r2SCAN molecular dynamics gives the recoil ejection of C from the surface of bare 4H-SiC(11-20) (kick along the outward normal to the C atom, which has 4 C-Si bonds to the surface and lies 1.56 Å below the highest atom, 1.07 nm² cell at 0 K, one trajectory after a recoil of 17.77 eV) a kinetic energy of C along the surface normal at t = 37.7 fs of 2.48 eV, a kinetic energy of C along the surface normal at t = 45.92 fs of 1.53 eV, a kinetic energy of C along the surface normal at t = 58.26 fs of 0.84 eV and a kinetic energy of C along the surface normal at t = 72.76 fs of 0.64 eV.